AlF3 (aluminum trifluoride), fluorine recoil atom, α-AlF3, recoil atom with 2 Al neighbours, 176 atoms, 0 K, launched along [0.76 0.24 -1 0.91] at 28° to the nearest bonded neighbour, passing 0.7 Å from the F atom 5.0 Å along the track, one 46.9 eV trajectory / r²SCAN molecular dynamics / PKA displacement magnitude Δr(t = 3.1 fs): 0.66 Å / PKA displacement magnitude Δr(t = 4.15 fs): 0.86 Å / PKA displacement magnitude Δr(t = 6.46 fs): 1.22 Å / PKA displacement magnitude Δr(t = 9.32 fs): 1.52 Å / PKA displacement magnitude Δr(t = 13.88 fs): 1.76 Å / PKA displacement magnitude Δr(t = 20.44 fs): 1.96 Å
MoS2 (molybdenum(IV) sulfide), sulfur recoil atom, 2H polytype, bonded to 3 Mo, 150-atom supercell at 0 K, r2SCAN+rVV10 lattice, recoil along [0.8 -1 0.2 -0.14], 60° off a bond direction, passing 1.4 Å from the S atom 2.8 Å ahead, single trajectory at 13.1 eV recoil / r²SCAN molecular dynamics / PKA displacement magnitude Δr(t = 3.82 fs): 0.34 Å / PKA displacement magnitude Δr(t = 5.12 fs): 0.45 Å / PKA displacement magnitude Δr(t = 7.79 fs): 0.67 Å / PKA displacement magnitude Δr(t = 12.08 fs): 1.00 Å / PKA displacement magnitude Δr(t = 18.51 fs): 1.44 Å / PKA displacement magnitude Δr(t = 27.61 fs): 1.99 Å
InP (indium monophosphide) [F-43m, no. 216], phosphorus recoil atom, individual trajectory, 144-atom cell, T = 0 K, struck atom bound to 4 In atoms and given 17.2 eV of kinetic energy, directed about 3° from [-1-1-1] and 3° from the direction of a bonding partner, In atom 2.5 Å forward along the recoil axis at a lateral offset of 0.1 Å / r²SCAN molecular dynamics (remark: may be off, as a trajectory didn't conserve energy well) / PKA displacement magnitude Δr(t = 4.39 fs): 0.45 Å / PKA displacement magnitude Δr(t = 5.53 fs): 0.56 Å / PKA displacement magnitude Δr(t = 7.99 fs): 0.78 Å / PKA displacement magnitude Δr(t = 12.92 fs): 1.03 Å / PKA displacement magnitude Δr(t = 18.62 fs): 0.90 Å / PKA displacement magnitude Δr(t = 26.02 fs): 0.47 Å
SiGe [F-43m], recoiling Si atom, bonded to 4 Ge, 144-atom cell at 0 K, kicked along [-1 0.15 0.55], 46° from pointing at a bonded neighbour, on a line that passes 1.1 Å from the Ge atom 4.5 Å ahead, one trajectory after a recoil of 29.7 eV / r²SCAN molecular dynamics / PKA displacement magnitude Δr(t = 3.97 fs): 0.56 Å / PKA displacement magnitude Δr(t = 4.78 fs): 0.67 Å / PKA displacement magnitude Δr(t = 7.29 fs): 1.01 Å / PKA displacement magnitude Δr(t = 10.8 fs): 1.45 Å / PKA displacement magnitude Δr(t = 16.22 fs): 2.11 Å / PKA displacement magnitude Δr(t = 25.18 fs): 3.08 Å